DFT results

Compound, Case, Theory, Remark, Segregation energy from a substitutional site in bulk MoSi2 (negative if bound) (most stable site) [eV]
substitutional Si on Mo sites at the (112)[1-10] symmetric tilt grain boundary of C11b-MoSi2, one antisite atom per 0.82 nm², DFT (PBEsol), not checked against measurements; the antisite atom relaxes over 1 Å off that site, -2.52